{"formula": "tetragonal FeCo₄Zn₃ intermetallic", "sg": "P4/mmm", "xc": "MACE-MPA-0 (machine-learned potential)", "lowest zone-centre optic mode frequency (negative when imaginary) [cm⁻¹]": 100.6}